First-principles data

(1 1 0)-oriented WSnS3Se surface in Imm2, slab thickness = 10.2 Å by mBEEF → D(E) averaged from about 0.2 eV below to about 0.2 eV above EF 0.351 states/eV per atom
(11-20)-oriented Co4NiCu2 surface in R3m, slab thickness = 4.9 Å by DFT (r2SCAN) → D(E) averaged from about 0.2 eV below to about 0.2 eV above EF 0.691 states/eV per atom, maximum spin magnetic moment on a single atom 2.127 μB
TiS2 in R3m by rev-vdW-DF2 → D(E) averaged from about 0.2 eV below to about 0.2 eV above EF 0.667 states/eV per atom, avg. Fermi velocity vF 1.435 10⁵ m/s
PrRuSi2 in P21/m by DFT-PBEsol → D(E) averaged from about 0.2 eV below to about 0.2 eV above EF 2.109 states/eV per atom, spin polarisation near the Fermi level 78.92 %, maximum spin magnetic moment on a single atom 1.936 μB
Ca2Zn3In in Cm by r2SCAN+D3(BJ)-ATM → D(E) averaged from about 0.2 eV below to about 0.2 eV above EF 0.434 states/eV per atom
Mn2FeGa in F-43m, (110) surface, 8.0 Å film by DFT (r2SCAN) → D(E) averaged from about 0.2 eV below to about 0.2 eV above EF 0.719 states/eV per atom, spin polarisation near the Fermi level -5.12 %, maximum spin magnetic moment on a single atom 3.586 μB
(1 1 0)-oriented Sr4ZnIn3 surface in P4/mmm, slab thickness = 8.3 Å by DFT-PBEsol (remark: doubtful) → D(E) averaged from about 0.2 eV below to about 0.2 eV above EF 0.848 states/eV per atom
(0001)-oriented RhZn2Ga surface in P63/mmc, slab thickness = 4.0 Å by DFT (r2SCAN) (remark: doubtful) → D(E) averaged from about 0.2 eV below to about 0.2 eV above EF 0.527 states/eV per atom